Calculated properties

InGaSTe (space group P-3m1), biaxial ε_∥ = -1%, (0001) plane by rVV10 → minimum optical phonon frequency ω_min at the Γ point (imaginary modes negative) 19.17 1/cm
SrNi2Al9 (space group P6/mmm) by HSE → electronic DOS in a window of about ±0.4 eV centered on the Fermi energy 0.273 states/eV per atom
Zn2SnSe2S2 (space group C2) by M06-SX → average volume per atom 23.8 Å³/atom
Ta2O5 (tantalum pentoxide) (space group Cmmm), at a pressure of 6 GPa by HSE → lattice parameter a 3.802 Å, length of lattice vector b 12.91 Å, cell length c 3.825 Å, crystal density 7.817 g cm⁻³, mean nearest-neighbour (NN) spacing 1.916 Å, minimum distance from Ta to its nearest neighbors 1.882 Å [experiment: Ta2O5 (rhombic) at ambient pressure: density = 8.2 g/cm³]
SrAlSi2 (space group P-3m1) by r²SCAN → phonon-limited in-plane resistivity ρ_ab at 300 K 51.09 uOhm cm, c-axis electron-phonon resistivity at 300 K 119.6 uOhm cm, λ_ep 0.312, electron mean free path at 300 K 8.322 nm
W3VGeSi7 (space group P4mm) by vdW-DF3-opt2 → ΔE_f -0.31 eV per atom
CdCoOS (space group P4/nmm) by PBEsol+SOC → electronic DOS in a window of about ±0.2 eV centered on the Fermi energy 0.634 states/eV per atom, highest spin moment of any atom 0.714 Bohr magnetons, largest magnitude of the atomic orbital moment μ_L 0.027 Bohr magnetons
Ru7Pt (space group Fmm2) by r²SCAN → room-temperature resistivity 11.8 uOhm cm
MgBeCd4Se2Te4 (space group C2), under uniaxial strain of +2% in the [010] direction by GGA-PBEsol → strain energy 0.990 meV per atom, uniaxial stress σ (positive in tension) 0.553 GPa
Li2ZrF6 (space group P-31m) by HSE → calculated band gap 9.05 eV
W3Ru (space group Pm-3m) by r²SCAN → electronic DOS in a window of about ±0.2 eV centered on the Fermi energy 0.912 states/eV per atom, mean magnitude of the group velocity on the Fermi surface 6.025 10⁵ m/s, ħω_p (directional average) 8.079 eV, mean ρ_0 × λ over crystal directions 5.197 10⁻¹⁶ Ω m²
Ta3ZrC4 (space group Pmmm) by SOGGA → electronic DOS in a window of about ±0.2 eV centered on the Fermi energy 0.320 states/eV per atom